Computed values

ZnCs3Cl5 (space group I4/mcm, no. 140), +1.5% strain applied along the [100] axis / PBEsol / energy relative to the unstrained cell: 0.224 meV/atom / uniaxial stress, positive in tension: 0.188 GPa
Ga3AlAs3Sb (space group P3m1), +1.2% biaxial strain in the (10-10) plane / PBEsol / energy relative to the unstrained cell: 2.410 meV/atom / mean in-plane stress, positive in tension: 1.455 GPa
Ni2Cu3 (space group C2/m), -3% uniaxial strain along [100], other dimensions held / PBEsol / energy relative to the unstrained cell: 11.68 meV/atom / uniaxial stress, positive in tension: -11.41 GPa
PtHfS2Se2 (space group P3m1, no. 156), +1% strain applied along the [1-100] axis / PBE+D3(BJ) / energy relative to the unstrained cell: 0.839 meV/atom / uniaxial stress, positive in tension: 1.279 GPa
Pd5Pt3 (space group Cmm2, no. 35), biaxially strained by +1% in the (001) plane / MACE-MPA-0 (machine-learned potential) / energy relative to the unstrained cell: 2.857 meV/atom / mean in-plane stress, positive in tension: 2.944 GPa
Au3KS2 (space group C2/m, no. 12), +2.25% strain applied along the [001] axis / PET-MAD-S 1.6 (machine-learned potential) / energy relative to the unstrained cell: 0.551 meV/atom / uniaxial stress, positive in tension: 0.312 GPa
VMgNaO4 (space group Cmcm, no. 63), +2% strain applied along the [001] axis / PBEsol / energy relative to the unstrained cell: 1.861 meV/atom / uniaxial stress, positive in tension: 2.654 GPa
ScBa2NbO6 (space group P4/mmm), +0.8% biaxial strain in the (001) plane / LDA / energy relative to the unstrained cell: 1.883 meV/atom / mean in-plane stress, positive in tension: 2.998 GPa